BEEF-vdW run on Ag6 As1 Au2 (Immm) finished: formation energy = 0.0 eV per atom